DFT results

Task: estimate the r2SCAN+rVV10 result for Fm-3m Pd(100) on I4/mmm Ba3In2O6(001).
Answer: shortest nearest-neighbour distance across the interface 2.19 Å and interface dipole (ID) 2.26 eV

Task: estimate the r2SCAN+rVV10 result for Bi₂Se₃(0001) [R-3m] with a ZrO₂(100) [Pca2₁] overlayer.
Answer: W_sep 0.167 J m⁻², shortest nearest-neighbour distance across the interface 2.95 Å and interface dipole (ID) 0.221 eV